HoNiSb [F-43m], on the r2SCAN structure by PBE0 (remark: 4f levels left out) => calculated least direct gap 2.10 eV